Calculated properties

| Crystal | Symmetry | System | Theory | Remark | Result |
|---|---|---|---|---|---|
| hydroxylated hexagonal La2O3(0001), with 10.0 OH per nm² | - | surface O atom (bonded to 3 La; 1.0 Å below the adsorbate-free surface's top heavy atom) beside the adsorbed product of the step O-H* + ZnEt2 → O-ZnEt* + C2H6, coverage 0.83 per nm² | PBEsol ΔSCF on r²SCAN+rVV10 geometries | its lab check passed, but had no case like this; one of several forms of this termination; the surface is metastable, as it has a lower form; the substrate's O line converged slowly; the product may have lower forms; a little less sure, as it converged slowly | ΔEB(O 1s) relative to the substrate line -0.19 eV |
| V2N | P-31m | Os migration by the vacancy mechanism, on V's site, paired with a vacancy of V, rich limits set by the pure elements or spontaneous vacancies, ignoring other compounds | optB86b-vdW on r²SCAN geometries | the same calculation in r2SCAN missed its lab check; diffusion in real samples may be far faster | diffusion activation energy at the equilibrium vacancy concentration under V-rich conditions 5.28 eV; diffusion activation energy at the equilibrium vacancy concentration under N-rich conditions 3.64 eV |
| layered hexagonal (held flat) AlN with Si on 2.08% of the cation sites and C on 2.08% of the anion sites | - | stress-free, one quasi-random Al47SiCN47 cell | HSE06 on r²SCAN+rVV10 geometries | not checked against measurements | VBO vs. wurtzite phase, anion-site alignment 0.82 eV; LUMO level relative to the wurtzite phase's LUMO, aligned at the anions 0.31 eV |
| α-cristobalite SiO2(101) with 4.9 × 10¹⁴ Si-CH3 cm⁻² | - | etch step (*O)3Si(CH3) + HF(g) + H2O(g) → (*O)3SiF + CH4(g) + H2O(g) (HF replacing CH3, with H2O as the proton's relay), supercell cross-section 1.63 nm² | transition-state theory on HSE06-D3(BJ)//r²SCAN+rVV10 with a CCSD(T) cluster correction | r2SCAN+rVV10 missed its lab check on barriers | log10 of the rate constant in s⁻¹ for passage from the adsorbed state through the TS at 25 °C -26.8; log10 of the rate constant in s⁻¹ for passage from the adsorbed state through the TS at 250 °C -10.6; log10 of the rate constant in s⁻¹ for passage from the adsorbed state through the TS at 600 °C -2.0 |
| adsorbate-free Cu(100) | - | Cl atom (in Cl5Si2; bonded to Si; Cl-Si 2.08 Å) of reacted Si2Cl6 (split into Cl5Si2 (on Cu) and Cl (on Cu)), surface coverage 0.99 nm⁻² | r²SCAN ΔSCF on r²SCAN+rVV10 geometries | its lab check passed, but had no case like this; other products may be lower | EB(Cl 2p3/2) (EF = 0, calibrated to one experimental line) 199.83 eV |
| a-InGaZnO (In:Ga:Zn = 2:3:1) | - | O atom (neighbours In at 2.08 Å (which has 6 O), In at 2.09 Å (6 O), In at 2.14 Å (6 O)), quenched, defect-free, sample ID 7, 1 eV broadening applied, energy calibrant: measured ZnO peak | r²SCAN with a full core hole | such values missed their lab check; a learned potential made the glass | O K-edge XANES onset energy at σ = 0.25 Mb 531.61 eV; intensity-weighted mean energy of the O K-edge absorption (528–548 eV) 538.45 eV; E_peak (O K-edge XAS, peak 1 of 2) 533.3 eV; position of the 2nd of 2 oxygen K-edge absorption peaks 538.5 eV |
| ruthenium | No. 225 | under uniaxial compression along [110], all other stress components relaxed | PBEsol | the structure may change to another form before the highest stress; past the first instability in r2SCAN | compressive true stress σ_true at 16% compressive strain 121.6 GPa; compressive true stress σ_true at 18% compressive strain 131.7 GPa; compressive true stress σ_true at 20% compressive strain 155.9 GPa; compressive true stress σ_true at 22% compressive strain 187.0 GPa; compressive true stress σ_true at 24% compressive strain 225.3 GPa; compressive true stress σ_true at 26% compressive strain 271.7 GPa |
| ordered In0.25Al0.75P | No. 215 | K-for-In substitution, alloy with an ordered atomic arrangement | HSE06 | a further charge may be stable | lowest stable charge state q -2 e |
| Ni adatom on Mo(100) | - | - | transition-state theory on RPBE with PBEsol's prefactor | the same calculation in r2SCAN+rVV10 missed its lab check on barriers; probably depends on the cell's size; the prefactor is assumed, and may be tenfold off | site-exchange rate per path with a top-layer atom, 25 °C 8.1e-06 s⁻¹; site-exchange rate per path with a top-layer atom, 100 °C 0.028 s⁻¹; site-exchange rate per path with a top-layer atom, 250 °C 320 s⁻¹; site-exchange rate per path with a top-layer atom, 400 °C 55000 s⁻¹ |
| a-InGaZnO (In:Ga:Zn = 2:1:3) | - | nearest metal to an H on metal at an O vacancy holding two H (charge 0) | r2SCAN | such values missed their lab check; a learned potential made the glass | mean absolute ⁶⁷Zn quadrupolar coupling constant C_Q over 6 sites where that atom is Zn 28.0 MHz; ⁶⁷Zn NMR quadrupolar coupling magnitude abs(C_Q), lowest of 6 Zn sites 10.3 MHz; maximum absolute nuclear quadrupole coupling constant C_Q of zinc-67 among 6 sites where that atom is zinc 57.8 MHz; 1σ width of the distribution of zinc-67 quadrupolar coupling (C_Q) magnitudes over 6 Zn sites 15.9 MHz |
| TaBr5 adsorbed on Al-terminated Al3Ta(110) precovered with 17.2 H per nm² | - | 1.4 nm² cell | rev-vdW-DF2 | this method missed its lab check on clean surfaces; the surface itself rearranges; the layer rearranges into a higher form than its reference, and a lower one may exist; it may split as it lands; the search may have missed a lower arrangement of the layer; may include a further rebuilding of the surface | Ead (negative = bound) -1.38 eV; ΔΔE_ads vs. clean surface (positive = weaker binding) 0.98 eV |
| monoclinic zirconia | No. 14 | Ir-for-Zr substitution, spin magnetic moments of 1 and 0 μB in charge states -4 and -5, respectively | DD-r²SCAN + one-dimensional multiphonon theory with HSE06 coupling | it has rearranged away from the named sites; one charge is never the lowest (negative U); other routes probably dominate; the repulsion is overstated; such values missed their lab check badly, and real capture can be far faster | direct multiphonon electron capture cross-section at 300 K, charge state -4 6.1e-23 cm² |
| gas-phase OA reaction Rh(C2H4)2(acac) + CH4 ⟶ RhH(C2H4)2(acac)(CH3) | - | acac: acetylacetonate | PBE0-D3(BJ)//ωB97X-D3(BJ) | the same calculation in ωB97M-V missed its lab check on transition metals' reaction enthalpies; a species has a lower, rearranged form | reaction enthalpy ΔHr (298 K) 115.7 kJ mol⁻¹ |
| amorphous In-Ga oxide (In:Ga = 1:2) | - | O atom (bonded to 2 In and 1 Ga; 2.99 Å from the defect) at interstitial H (charge +1; as a hydroxyl; nearest metals Ga at 2.5 Å, Ga at 2.6 Å, Ga at 2.8 Å, Ga at 2.9 Å and In at 3.1 Å) | r2SCAN | not checked against measurements; a learned potential made the glass; includes a lasting rearrangement of the glass; without the cell's charged background, about 0.2 eV higher per unit of positive charge; with the core hole its sign may differ | initial-state ΔBE(O 1s) vs. the O mean in the defect-free film 0.03 eV; initial-state O 1s core-level binding energy shift relative to the same atom in the defect-free structure 0.16 eV |
| Bi adatom on Al(110) | - | - | transition-state theory on PBEsol with r²SCAN+rVV10's prefactor | the same calculation in r2SCAN+rVV10 missed its lab check on barriers | hopping rate per path in the second easiest direction at 25 °C 0.049 s⁻¹; hopping rate per path in the second easiest direction at 100 °C 22 s⁻¹; hopping rate per path in the second easiest direction at 250 °C 23000 s⁻¹; hopping rate per path in the second easiest direction at 400 °C 1.1e+06 s⁻¹ |
| wurtzite GaN | P63mc | As on N's site next to Cd on Ga's site, charge 0, spin 1/2, about Cs symmetry, nucleus: N with 4 Ga at 1.94 to 1.96 Å, 3.2 Å from the atom with the most spin, mean of 2 alike | PBEsol on HSE06 geometries | - | ¹⁴N Fermi contact hyperfine constant 7.05 MHz; ¹⁴N anisotropic hyperfine constant b (A∥ = a + 2b) 2.40 MHz; ¹⁴N quadrupole coupling constant e²qQ/h 0.45 MHz; net spin within the atom's Voronoi cell 0.049 electrons |
| indium phosphide | No. 216 | N_P substitutional defect at a 90° Shockley partial with P core, Burgers vector 1/6⟨112⟩, line along ⟨110⟩, glide plane (111), core structure: glide set, with the double-period reconstruction, one defect per 16.7 Å of line | HSE06 on r²SCAN geometries | the same calculation in r2SCAN missed its lab check in Si | defect–dislocation interaction energy at defect charge q = 0, with attraction counted as positive 0.72 eV |
| gas-phase dissociative ionization e⁻ + AsMe2(NHtBu) → AsMe(NHtBu)⁺ + CH3 + 2 e⁻ | - | - | CCSD(T)//ωB97X-D3(BJ) | not checked against measurements | thermochemical onset at 0 K 8.90 eV |
| reaction chd* → cyclo[CH2CHCHCHCHCH]* + H* on Rh(111) precovered with 1.9 (MeCp) per nm² | - | 1.57 nm² cell, chd: 1,3-cyclohexadiene | r²SCAN+rVV10//rev-vdW-DF2 | the same calculation in rev-vdW-DF2 missed its lab check on clean surfaces' barriers; any barrier to entering the layer is left out; the saddle is mainly another motion than the bond's breaking; the slab's lower magnetic state isn't used | transition-state energy relative to the gas-phase reactant -2.15 eV |
| cation–anion codoped Pca2₁ Hf0.5Zr0.5O2 (Y on 6.25% of cation sites, Cl on 3.12% of anion sites) | - | zero stress, single Hf15Zr15Y2O62Cl2 SQS, single domain, axis 1 ∥ long axis, axis 3 ∥ P (fluorite reference) | r²SCAN+rVV10 | not checked against measurements | e33 -1.62 C/m²; e31 -1.60 C/m²; e32 -1.73 C/m²; e15 -0.23 C/m²; e24 0.58 C/m² |
| Br-Ge(100) surface (2×1, 1 Br on each dimer atom) | - | etch step Br2(g) → Br (on a further Ge) + Br (on the site's neighbour Ge and the site's own Ge), with the surface's Ge-Ge (the named bond) parted (the first reaction of Br2 near the Ge-Ge back bond of (*Ge)2(*GeBr)GeBr), supercell cross-section 1.28 nm² | r²SCAN+rVV10 | not checked against measurements | energy of adsorption before reaction (negative = favourable) -0.26 eV; ΔE (separated reactants → product) -0.28 eV |
| Cu/Pt(111) (single adatom, 1.5% biaxial compression) | - | - | transition-state theory on RPBE with r²SCAN+rVV10's prefactor | not checked against measurements; only a scale, as the barrier is under 3 kT | Γ_hop per path in the easiest direction at 400 °C 1.8e+11 s⁻¹ |
| wurtzite BeO | P63mc | interstitial Au | G₀W₀@r²SCAN + r²SCAN relaxation energies | a lower state may be missing; spin-orbit coupling matters here, and is left out; less sure for a partly filled d or f shell; the carriers may be the host's own; the host's gap may be too narrow; the guest may have taken a host atom's site; not converged with the cell's size; not checked against measurements | (+/-) thermodynamic transition level above the valence band edge 6.66 eV |
| Ni2Al3 | No. 164 | Ar diffusing interstitially | RPBE on rescaled r²SCAN geometries | not checked against measurements; reaching this path from the most stable site may cost more | diffusion barrier in the (001) plane without zero-point correction 1.00 eV; diffusion barrier in the (001) plane with r2SCAN zero-point correction 0.99 eV |
| initially clean amorphous Al2O3 after adsorption of 5.4 HCl/nm² | - | removal of one surface atom as H2O(g), 1.11 nm^2 surface supercell | RPBE//r²SCAN+rVV10 | not checked against measurements; a rebuilt layer, which a real surface needn't reach; an upper bound; one patch of a glass that a learned potential made | removal energy at the easiest site found, with any ligands taken from the surface 0.31 eV |
| titanium disilicide | No. 63 | free-standing wire, 0.45 nm across and running along [100],, modeled as a periodic TiSi3 cell of 4 atoms | PBEsol on rescaled r²SCAN geometries | not checked against measurements; partly reconstructed from the ideal cut | formation energy per atom relative to the bulk compound at 0 K (chemical potential of excess atoms taken from silicon in the diamond structure) 1.779 eV atom⁻¹; E_excess/A_nominal at 0 K (surplus atoms vs. diamond Si) 2.30 J m⁻² |
| zirconium carbide | No. 225 | Sb diffusion via vacancies, Zr-substitutional, in a pair with V_Zr, rich limits at Δμi = 0 or zero vacancy formation energy, whichever is reached first, without other compounds | optB86b-vdW on r²SCAN geometries | the same calculation in r2SCAN missed its lab check; a lower path may be missing; diffusion in real samples may be far faster | diffusion activation energy at the equilibrium vacancy concentration under Zr-rich conditions 10.24 eV; diffusion activation energy at the equilibrium vacancy concentration under C-rich conditions 9.05 eV |
| fragmentation of surface-bound Al(CH3)3 into surface-bound Al(CH3)2 and CH3 on IrAl(110) with Al/Ir termination and a pre-existing Ir adlayer of 15.6 atoms nm⁻² | - | cell cross-section 1.02 nm^2 | r²SCAN+rVV10//rev-vdW-DF2 | the same calculation in rev-vdW-DF2 missed its lab check on clean surfaces' barriers; an adsorbed state may be short-lived; no saddle, as the path falls straight to the products; a reactant or product has no intact minimum | energy at the proposed path's maximum minus that of the non-interacting adsorbed products 0.15 eV |
| a-GaZnO (Ga:Zn = 1:1) | - | O atom (bonded to 2 Ga and 1 Zn at 1.83 to 1.94 Å), quenched, defect-free, sample ID 5 | r²SCAN with semicore states | such values missed their lab check; a learned potential made the glass | ¹⁷O quadrupole coupling constant (C_Q) 5.37 MHz |
| Mo3Al | No. 223 | Ca-for-Mo substitution | r2SCAN | - | Bader charge on Ca 1.02 e; μ(Ca) 0 Bohr magnetons; relaxation volume ΔV_rel 8.5 Å³; shortest Ca-Mo interatomic distance 2.55 Å; shortest Ca-Al interatomic distance 2.81 Å |
| cubic yttrium oxide | - | pair made of an O interstitial and a Si-for-Y substitution, most stable geometry for each charge state | HSE06 | not checked against measurements | lowest diagonal component of the elastic dipole tensor in its principal axes, for charge state -1 and a Fermi level at the valence band edge (positive if it swells the crystal) -3.8 eV; intermediate principal value of the elastic dipole tensor (positive = expansive) for charge state -1, Fermi level at the VBM -0.7 eV; elastic dipole tensor, max. principal value (q = -1, EF at VBM, > 0 for expansion) 16.3 eV |
| polar o-Hf0.5Zr0.5O2 with 12.5% of the cations replaced by Sc and 3.12% of the O sites left vacant as compensation | - | film orientation (001), 0% biaxial strain, Hf14Zr14Sc4O62 simulation cell, one quasi-random structure | r²SCAN+rVV10 | - | mean atomic charge of Hf from Bader analysis 2.73 e |